Calculated properties

An In atom (bonded to 5 O at 2.04 to 2.17 Å) in non-crystalline InGaZnO₄ (defect-free, quenched sample 1) was studied in HSE06 on r²SCAN geometries (remark: such values missed their lab check, which had only other elements; a learned potential made the glass), where its quadrupole coupling C_Q of ¹¹⁵In equals -171 MHz.